Simulation summary

Compound	System	Functional	Remark	Increase in resistance-area product over the clean boundary [fΩ m²]	AR [fΩ m²]	Average probability of electron reflection [%]	Landauer G/A [×10¹⁵ S/m²]
interstitial C at the (112)[1-10] symmetric tilt grain boundary in θ-CuAl2	1.21 solute atoms per nm²	PBEsol + Landauer transport	the same calculation in r2SCAN missed its lab check on pure metals' clean boundaries; may include another fault beside the boundary; a lower structure may exist; may not be converged	0.196	0.712	42.2	0.5936